At the scalar-relativistic r2SCAN level, a neutral Co atom interacting with a neutral Nb atom in vacuum (vs. Ecm, classical scattering on the repulsive part of V(r), lowest state found) (remark: not checked against measurements) shows a transport cross section at 100 eV of 3.56 Å², a transport cross section at 300 eV of 2.33 Å², a transport cross section at 1000 eV of 1.35 Å² and a transport cross section at 3000 eV of 0.718 Å².